Formula; Symmetry; Functional; Heat of formation [eV atom⁻¹]
orthorhombic Ti6MnGe; Pmma; r2SCAN; -0.23
tetragonal Gd3Nb4O3; I4/mmm; r2SCAN; -1.51
triclinic Sc2S5; P-1; r2SCAN+rVV10; -1.50
monoclinic Bi2SnTe5; C2; r2SCAN+rVV10; -0.24
Si2O3NH; R-3m; r2SCAN+rVV10; -2.21
monoclinic Ti2RuO6; P2_1/c; r2SCAN+U; -2.60
monoclinic Be2B2O5; P2_1; r2SCAN; -2.72
Fe2O(PO4); P4122; r2SCAN+U; -2.08
GeTeSe4; P1; r2SCAN+rVV10; -0.13
rhombohedral Cr2Ga7Ge; R-3m; r2SCAN; -0.08
monoclinic Al3O4; C2/m; r2SCAN; -3.10
monoclinic RuV2O5; Cc; r2SCAN+U; -2.03
InAl3N4; R3m; r2SCAN; -1.14
monoclinic LiBe3O2(BO3); P2_1; r2SCAN; -2.73
SrCoPd; P21/m; r2SCAN; -0.36
PdScTe3; Cmcm; r2SCAN+rVV10; -0.75
trigonal Er2LuC2; P3m1; r2SCAN; -0.49
tetragonal Sr3RuO5; P4/nbm; r2SCAN; -2.46
Fr2Nd2MgCdPo6; P21/m; r2SCAN+rVV10; -1.14
trigonal TlBa2IrTa2O9; P-3m1; r2SCAN; -2.59
hexagonal In2AlVO6; P-6m2; r2SCAN; -2.36
monoclinic Cd2BeTe3; Cc; r2SCAN+rVV10; -0.48
cubic NdSc(BH4)6; Fm-3; r2SCANh; -0.31
monoclinic LaHfSbO6; P2/c; r2SCAN+rVV10; -3.04
6H-SrMnO3; P63/mmc; r2SCAN+U; -2.54
orthorhombic Y4B; Cmcm; r2SCAN; -0.15
rhombohedral Nb3VSe8; R3m; r2SCAN+rVV10; -0.97
orthorhombic MnScTiS4; Imma; r2SCAN; -1.67
tetragonal ScNi2Si2; I4/mmm; r2SCAN; -0.81
monoclinic Ba2NiPdO4; P2_1/m; r2SCAN; -1.94
monoclinic Ta2NbO8; C2/m; r2SCAN; -2.84
tetragonal TiSn2O4; P4_2/mbc; r2SCAN+rVV10; -2.26